Calculated properties

## β-silicon nitride, complex of a carbon atom occupying a silicon lattice site and a carbon atom occupying a silicon lattice site (CSi–CSi), net spin 1 μB at charge -1 and 0 μB at charge -2, in a metastable form at charge -2
r²SCAN results
remark: one charge is never the lowest (negative U)
mass-weighted displacement ΔQ between the charge states (-1/-2): 1.36 amu^½ Å
largest displacement of an atom between the charge states (-1/-2): 0.24 Å

## 4H-SiC (P63mc), S on C's site next to a vacancy of Si, on the hexagonal site of C and the quasi-cubic site of Si, net spin 1 μB at charge -1 and 0 μB at charge -2
HISS results
mass-weighted displacement ΔQ between the charge states (-1/-2): 0.82 amu^½ Å
largest displacement of an atom between the charge states (-1/-2): 0.08 Å

## rhombohedral lanthanum aluminate, aluminum-site vacancy (VAl), net spin 3 μB at charge +2 and 2 μB at charge +1
r²SCAN results
remark: the same atoms are lower as another defect; the spin is unsure
mass-weighted displacement ΔQ between the charge states (+2/+1): 2.73 amu^½ Å
largest displacement of an atom between the charge states (+2/+1): 0.20 Å

## 2H-tungsten disulfide, sulfur-site vacancy (VS), net spin 0 μB at charge 0 and 1 μB at charge -1
HISS results
mass-weighted displacement ΔQ between the charge states (0/-1): 1.75 amu^½ Å
largest displacement of an atom between the charge states (0/-1): 0.07 Å

## O vacancy close to the Si(001)/HfSiO4 interface, 0.7 Å into the amorphous HfSiO4 from interface 2, the lower (001) face of Si against HfSiO4, at a site bonded to 2 Hf + 1 Si
HSE results
remark: one site in one model; not converged with the cell's size; a lower structure may be missing; this method missed its lab check; includes rebonding
mass-weighted displacement ΔQ between the charge states (+2/0): 17.3 amu^½ Å

## monoclinic ZrO2 (P21/c), C on O's site, on the O site with 4 Zr neighbours at a mean 2.21 Å, net spin 1 μB at charge +1 and 0 μB at charge 0, in a metastable form at charge +1
r²SCAN results
remark: one charge is never the lowest (negative U)
mass-weighted displacement ΔQ between the charge states (+1/0): 2.80 amu^½ Å
largest displacement of an atom between the charge states (+1/0): 0.35 Å

## diamond-cubic germanium, complex of a gallium substitutional and an indium substitutional (GaGe–InGe), net spin 0 μB at charge 0 and 1 μB at charge -1
HSE results
remark: the pair isn't bound at some charges
mass-weighted displacement ΔQ between the charge states (0/-1): 2.18 amu^½ Å
largest displacement of an atom between the charge states (0/-1): 0.12 Å

## diamond cubic silicon (Fd-3m), complex of a gold substitutional and a silicon interstitial (Au_Si–Si_i), net spin 0 μB at charge +1 and 1 μB at charge 0
HSE results
remark: it has rearranged away from the named sites; one charge is never the lowest (negative U)
mass-weighted displacement ΔQ between the charge states (+1/0): 16.42 amu^½ Å
largest displacement of an atom between the charge states (+1/0): 1.14 Å

## IGZO (InGaZnO4) (P2/m), complex of a gallium-on-zinc antisite and a tungsten atom occupying an indium lattice site (GaZn–WIn), with its cations ordered, on the In site with 6 O neighbours at a mean 2.19 Å, net spin 1 μB at charge +3 and 2 μB at charge +2
r²SCAN results
remark: the pair isn't bound at some charges
mass-weighted displacement ΔQ between the charge states (+3/+2): 1.85 amu^½ Å
largest displacement of an atom between the charge states (+3/+2): 0.13 Å

## carbon (C) (Fd-3m), aluminum-vacancy complex (AlC–VC), net spin 0 μB at charge +1 and 1 μB at charge 0
HSE results
mass-weighted displacement ΔQ between the charge states (+1/0): 0.46 amu^½ Å
largest displacement of an atom between the charge states (+1/0): 0.06 Å

## tetragonal rutile tin dioxide, platinum atom occupying a tin lattice site (PtSn), net spin 1 μB at charge +1 and 0 μB at charge 0
r²SCAN results
mass-weighted displacement ΔQ between the charge states (+1/0): 1.12 amu^½ Å
largest displacement of an atom between the charge states (+1/0): 0.06 Å

## bixbyite In2O3 (Ia-3), C on O's site next to interstitial H, net spin 1 μB at charge +2 and 0 μB at charge +1
r²SCAN results
remark: it has rearranged away from the named sites; one charge is never the lowest (negative U)
mass-weighted displacement ΔQ between the charge states (+2/+1): 2.72 amu^½ Å
largest displacement of an atom between the charge states (+2/+1): 0.17 Å

## As vacancy near the interface of pseudomorphic In0.5Al0.5As on In0.5Ga0.5As(001), 6.6 Å into the In0.5Ga0.5As from interface 1, at a site bonded to 2 Ga + 2 In
HSE results
remark: one site in one model; one charge is only metastable; the defect moves or rebonds away from this site; not converged with the cell's size; this method missed its lab check; includes rebonding
mass-weighted displacement ΔQ between the charge states (-1/-3): 12.6 amu^½ Å

## substitutional zinc (Zn_Hf) near the interface in an amorphous HfO2-on-InGaZn4O7 stack, both layers amorphous, 1.1 Å into the amorphous HfO2 from interface 2, at a site bonded to 6 O
HSE results
remark: one site in one model; involves a charge at which the stack's own anions bond to each other; not converged with the cell's size; this method missed its lab check; includes rebonding
mass-weighted displacement ΔQ between the charge states (0/-2): 18.5 amu^½ Å

## substitutional tin (Sn_Zn) near the interface in an amorphous Al2O3-on-InGaZn4O7 stack, both layers amorphous, 0.3 Å into the amorphous Al2O3 from interface 2, at a site bonded to 3 O
HSE results
remark: one site in one model; this method missed its lab check; includes rebonding
mass-weighted displacement ΔQ between the charge states (+2/0): 11.9 amu^½ Å

## wurtzite AlN (P63mc), Y on Al's site, net spin 1 μB at charge +1 and 0 μB at charge 0
DD-r2SCAN results
mass-weighted displacement ΔQ between the charge states (+1/0): 1.76 amu^½ Å
largest displacement of an atom between the charge states (+1/0): 0.16 Å